| Formula | Method | Remark | Log10 of the forward rate constant in s⁻¹ (200 °C, per site at unit coverages) | Log10 of the forward rate constant in s⁻¹ (300 °C, per site at unit coverages) | Log10 of the forward rate constant in s⁻¹ (400 °C, per site at unit coverages) | Log10 of the backward rate constant in s⁻¹ (300 °C, per site at unit coverages) |
|---|---|---|---|---|---|---|
| the reaction Al(N(CH3)2)3* + TiCl4* → Al(N(CH3)2)3Cl* + TiCl3* on Al-terminated γ-TiAl(110) | harmonic transition-state theory on optB88-vdW//rev-vdW-DF2 | the same calculation in rev-vdW-DF2 missed its lab check on barriers | 2.6 | 4.5 | 5.8 | 7.5 |